First-principles data

[r2SCAN meta-GGA] tetragonal Ca₄BiTe₂Cl (space group I4/mmm, #139): cell volume per atom = 31.6 Å^3/atom
[MACE-MPA-0 (machine-learned potential)] Ta6O (space group C2/m), at 15 GPa: cell volume per atom = 15.9 Å^3/atom
[DFT-LDA] TlSe-type In₀.₅Ga₀.₅Te, at 1 GPa: cell volume per atom = 27.3 Å^3/atom
[DFT (PBEsol)] tetragonal Mo₂IrRh (space group P4/mmm, #123): cell volume per atom = 14.4 Å^3/atom
[PET-OMat-S (machine-learned potential)] Hf2NiGa3 (space group R-3m): cell volume per atom = 16.0 Å^3/atom
[r2SCAN meta-GGA] orthorhombic Ge₅Sn (space group Imm2, #44): cell volume per atom = 24.7 Å^3/atom
[r2SCAN+SOC] CaGaSi (space group Pmmm): cell volume per atom = 21.4 Å^3/atom
[DFT-LDA] Ag2GaBO4 (space group I-4), +1.5% biaxial strain in the (001) plane: cell volume per atom = 10.8 Å^3/atom